First-principles data

Task: estimate the r²SCAN with semicore states result for an O atom (bonded to 4 In at 2.18 to 2.26 Å) in amorphous In-Ga-Zn oxide (In:Ga:Zn = 10:1:1) (defect-free, quenched sample 5) (remark: such values missed their lab check; a learned potential made the glass).
Answer: C_Q (e²qQ/h) of ¹⁷O 2.94 MHz

Task: estimate the HSE06 on r²SCAN geometries result for an O atom (bonded to 1 In and 2 Ga; 2.60 Å from the defect) at interstitial H (charge -1; as H on metal; nearest metals Ga at 1.5 Å, In at 2.3 Å, Ga at 2.3 Å, Ga at 3.5 Å and Ga at 3.5 Å) in amorphous ternary oxide containing indium and gallium in a mole ratio of 1 to 5 (remark: such values missed their lab check; a learned potential made the glass; usually not the lowest form at this charge; includes a lasting rearrangement of the glass).
Answer: C_Q (e²qQ/h) of ¹⁷O 5.66 MHz

Task: estimate the LAK on r²SCAN geometries result for an O atom (bonded to 3 Ga at 1.80 to 1.93 Å) in amorphous ternary oxide containing gallium and zinc in a mole ratio of 5 to 1 (non-defective cell, melt-quench realization 3) (remark: such values missed their lab check; a learned potential made the glass).
Answer: C_Q (e²qQ/h) of ¹⁷O 5.09 MHz

Q: What does r²SCAN with semicore states give for an O atom (bonded to 2 In and 1 Ga at 1.82 to 2.12 Å) in amorphous ternary oxide containing indium and gallium in a mole ratio of 2 to 1 (non-defective cell, melt-quench realization 3) (remark: such values missed their lab check; a learned potential made the glass)?
A: The C_Q (e²qQ/h) of ¹⁷O is 5.82 MHz.

Task: estimate the r²SCAN with semicore states result for an O atom (bonded to 4 In at 2.12 to 2.28 Å) in a-In–Ga–Zn–O with cation ratio In:Ga:Zn = 4:1:1 (non-defective cell, melt-quench realization 7) (remark: such values missed their lab check; a learned potential made the glass).
Answer: C_Q (e²qQ/h) of ¹⁷O 1.94 MHz

Q: What does LAK on r²SCAN geometries give for an O atom (bonded to 1 In, 1 Ga and 1 Zn; 2.97 Å from the defect) at an O vacancy with one H 2.1 Å away (charge -1; as H on metal; the missing O was bonded to 2 In and 2 Zn; the metals nearest to the vacant site are In at 1.4 Å, Zn at 2.2 Å, Zn at 2.6 Å, Zn at 2.7 Å and In at 2.7 Å) in a-In–Ga–Zn–O with cation ratio In:Ga:Zn = 5:1:6 (remark: such values missed their lab check; a learned potential made the glass; the structure isn't a minimum in HSE06; it may ionize in a larger cell; metals trap two of the electrons, and in HSE06 such forms are almost never as stable as charge +1)?
A: The C_Q (e²qQ/h) of ¹⁷O is 3.46 MHz.

Task: estimate the HSE06 on r²SCAN geometries result for an O atom (bonded to 3 In and 1 Ga; 3.71 Å from the defect) at interstitial H (charge -1; as a hydroxyl; nearest metals In at 2.5 Å, In at 2.5 Å, In at 2.6 Å, In at 2.8 Å and In at 3.2 Å) in amorphous ternary oxide containing indium and gallium in a mole ratio of 3 to 1 (remark: such values missed their lab check; a learned potential made the glass; metals trap two of the electrons, and in HSE06 such forms are almost never as stable as charge +1; includes a lasting rearrangement of the glass).
Answer: C_Q (e²qQ/h) of ¹⁷O 3.65 MHz

Task: estimate the DFT (r2SCAN) result for an O atom (neighbours Ga at 1.95 Å (which has 5 O), In at 2.09 Å (4 O), In at 2.32 Å (5 O), In at 2.39 Å (6 O); 2.66 Å from the defect) at an O vacancy holding one H (charge +1; as H on metal; the missing O was bonded to 2 In and 2 Ga; nearest metals Ga at 1.9 Å, Ga at 2.2 Å, In at 2.4 Å, In at 2.4 Å and Zn at 3.5 Å) in a-In–Ga–Zn–O with cation ratio In:Ga:Zn = 2:3:1 (remark: such values missed their lab check; a learned potential made the glass).
Answer: C_Q (e²qQ/h) of ¹⁷O -1.69 MHz and EFG asymmetry parameter η 0.68

Q: What does HSE06 on r²SCAN geometries give for an O atom (bonded to 1 In, 1 Ga and 1 Zn; 3.16 Å from the defect) at an O vacancy holding two H (charge 0; as two H on metals; the missing O was bonded to 2 In, 1 Ga and 1 Zn; nearest metals In at 2.0 Å, Ga at 2.3 Å, Zn at 2.6 Å, In at 2.6 Å and Zn at 3.5 Å) in amorphous InGaZnO4 of low density (4.75 g/cm³) (remark: such values missed their lab check; a learned potential made the glass; includes a lasting rearrangement of the glass)?
A: The C_Q (e²qQ/h) of ¹⁷O is 6.41 MHz.

Q: What does LAK on r²SCAN geometries give for an O atom (bonded to 2 In and 2 Ga; 3.01 Å from the defect) at an O vacancy (charge +2; the missing O was bonded to 2 In and 1 Ga; nearest metals In at 1.9 Å, In at 2.3 Å, Ga at 2.6 Å, Ga at 3.1 Å and In at 3.2 Å) in amorphous In-Ga oxide (In:Ga = 1:1) (remark: such values missed their lab check; a learned potential made the glass; the sign means little, as η is near 1)?
A: The C_Q (e²qQ/h) of ¹⁷O is 2.76 MHz.

Q: What does r²SCAN with semicore states give for an O atom (bonded to 4 Zn at 1.94 to 2.10 Å) in amorphous ternary oxide containing indium and zinc in a mole ratio of 1 to 3 (non-defective cell, melt-quench realization 6) (remark: such values missed their lab check; a learned potential made the glass)?
A: The C_Q (e²qQ/h) of ¹⁷O is 2.29 MHz.

Q: What does r²SCAN with semicore states give for an O atom (bonded to 2 In and 1 Zn at 1.87 to 2.09 Å) in amorphous ternary oxide containing indium and zinc in a mole ratio of 2 to 1 (non-defective cell, melt-quench realization 6) (remark: such values missed their lab check; a learned potential made the glass; the sign means little, as η is near 1)?
A: The C_Q (e²qQ/h) of ¹⁷O is -3.98 MHz.